Ba3PbZrS6 in R-3c by HSE06 → calculated band gap 2.17 eV
Ti₂GaAl₄Si in Cmmm, No. 65 by PBEsol → mass per unit volume 4.15 g/cc, formation energy with respect to competing phases -1 meV/atom, DOS(EF) 0.27 per eV per atom
Y2Th4SnSe12 in P-1 by r²SCAN+rVV10 → compression modulus 74 GPa
Cs₃Rb₂Ti₈O₁₈ in Pm, No. 6 by r2SCAN → DOS(EF) 0.166 per eV per atom